Simulation summary

| Formula | Symmetry | Case | Method | Remark | Highest optical phonon frequency at Γ [1/cm] |
|---|---|---|---|---|---|
| Co2AgCu2 | C2/m, monoclinic | - | MACE-MPA-0 (machine-learned potential) | without LO-TO splitting | 211 |
| Hf3CN2 | P-3m1 | - | PET-OMat-S (machine-learned potential) | without LO-TO splitting | 606 |
| In3GaTe2Se2 | Cm, monoclinic | - | PET-OMat-S+D3(BJ) (machine-learned potential) | without LO-TO splitting | 237 |
| ZrTi2N3 | Immm, orthorhombic | - | PET-OMAD-S (machine-learned potential) | without LO-TO splitting | 587 |
| YScInN3 | Imm2, orthorhombic | - | DFT (PBEsol) | without LO-TO splitting | 532 |
| InGaSSe | P63mc | - | MACE-MPA-0+D3(BJ) (machine-learned potential) | without LO-TO splitting | 286 |
| GeSi3C3Sn | P3m1 | - | PET-OMat-S (machine-learned potential) | without LO-TO splitting | 766 |
| SbPbAsO6 | P312, trigonal | - | MACE-MPA-0 (machine-learned potential) | without LO-TO splitting | 656 |
| In4AlP4Sb | I-4, tetragonal | - | MACE-MPA-0 (machine-learned potential) | without LO-TO splitting | 380 |
| CoCuAl2 | P4/mmm, tetragonal | - | SevenNet-0 (machine-learned potential) | without LO-TO splitting | 311 |
| CdSnSb2 | R3m, rhombohedral | - | PET-OMat-S (machine-learned potential) | without LO-TO splitting | 173 |
| Na3Ag2F5 | Immm, orthorhombic | - | SevenNet-0 (machine-learned potential) | without LO-TO splitting | 266 |
| Zn5S4Te | I-4m2 | - | Stillinger-Weber (force field) | without LO-TO splitting | 457 |
| W2MoSi6 | I4/mmm, tetragonal | - | DFT (PBEsol) | without LO-TO splitting | 448 |
| Pb3Sn2SeTe4 | I4mm, tetragonal | - | PET-OMAD-S (machine-learned potential) | without LO-TO splitting | 113 |
| BN | Fmm2, orthorhombic | sheet, 2 layers | rev-vdW-DF2 | without LO-TO splitting | 1350 |